Simulation summary

crystal  symmetry  method  result  observed
PbTe3  P4/mmm  r2SCAN+rVV10  mass per unit volume 7.40 g/cm3; ΔE vs. competing phases 63 meV per atom; cohesion energy 2.84 eV/atom; electronic density of states at the Fermi level N(EF) 0.34 per eV per atom  -
rock-salt dysprosium arsenide  -  r2SCAN meta-GGA  mass per unit volume 8.07 g/cm3; ΔE vs. competing phases -295 meV per atom; electronic density of states at the Fermi level N(EF) 0.08 per eV per atom  -
CuGaSnSe₄  I-4, #82  r2SCAN meta-GGA  mass per unit volume 5.36 g/cm3; ΔE vs. competing phases 7 meV per atom; cohesion energy 3.38 eV/atom  CuGaSnSe4 (tetragonal): density = 5.49 g/cm³ (directly measured)
ordered ZnGe₀.₅Si₀.₅As₂  I-4, #82  r2SCAN meta-GGA  mass per unit volume 5.01 g/cm3; ΔE vs. competing phases 0 meV per atom; cohesion energy 3.13 eV/atom  -
Ti₅Rh₆Cu  Immm, #71  r2SCAN meta-GGA  mass per unit volume 8.85 g/cm3; ΔE vs. competing phases 15 meV per atom; cohesion energy 5.75 eV/atom; electronic density of states at the Fermi level N(EF) 0.72 per eV per atom  -
In₅SnSb₃Te  P1, #1  r2SCAN+rVV10  mass per unit volume 5.59 g/cm3; ΔE vs. competing phases 11 meV per atom; cohesion energy 2.94 eV/atom  -
SrSCl  C2/m  r2SCAN+U  mass per unit volume 3.18 g/cm3; ΔE vs. competing phases 100 meV per atom  -
LaNi₂Al₃  P6/mmm, #191  r2SCAN meta-GGA  mass per unit volume 5.56 g/cm3; ΔE vs. competing phases 62 meV per atom; cohesion energy 4.59 eV/atom; electronic density of states at the Fermi level N(EF) 0.60 per eV per atom  -
BaPd₂Sn  Pmmn, #59  r2SCAN meta-GGA  mass per unit volume 7.45 g/cm3; ΔE vs. competing phases -41 meV per atom; electronic density of states at the Fermi level N(EF) 0.63 per eV per atom  -
WRu₂  P2₁/m, #11  r2SCAN+rVV10  mass per unit volume 15.06 g/cm3; ΔE vs. competing phases 37 meV per atom; cohesion energy 7.27 eV/atom; electronic density of states at the Fermi level N(EF) 0.80 per eV per atom  -
Sc₃Te₂S₂  C2/m, #12  r2SCAN+rVV10  mass per unit volume 4.58 g/cm3; ΔE vs. competing phases 49 meV per atom; cohesion energy 5.19 eV/atom; electronic density of states at the Fermi level N(EF) 0.29 per eV per atom  -
Zn₂PbSiAs₄  I-4, #82  r2SCAN meta-GGA  mass per unit volume 5.77 g/cm3; ΔE vs. competing phases 42 meV per atom; cohesion energy 2.93 eV/atom  -